First-principles data

formula	theory	remark	migration energy of the Mg–vacancy pair on Rh sites along [1-10] [eV]	migration energy of the Mg–vacancy pair on Rh sites along [11-4] [eV]	Mg interstitial(cy) migration barrier along [1-10] [eV]	Mg interstitial(cy) migration barrier along [11-4] [eV]
Mg migration along the Σ9 (221)[1-10] symmetrical tilt grain boundary in fcc Rh	DFT (PBEsol)	the same calculation in r2SCAN missed its lab check	1.65	2.19	0.61	1.44